DFT results

At the PET-MAD-S 1.6 (machine-learned potential) level, CuAu-I ordered InGaAs2 (P-4m2) shows a softest optical mode frequency at q = 0 (negative if unstable) of 66.44 1/cm.

According to DFT-PBEsol, Cd<sub>5</sub>S<sub>3</sub>Se<sub>2</sub> (R3m) (at 8 GPa) has a lattice parameter a of 4.045 angstrom, a lattice constant c of 49.65 angstrom, a crystal density of 5.779 g/cm3, an avg. NN distance r<sub>NN</sub> of 2.459 angstrom, a smallest first-neighbour distance of cadmium of 2.434 angstrom and a longest Cd–neighbour distance in the first coordination sphere of 2.541 angstrom.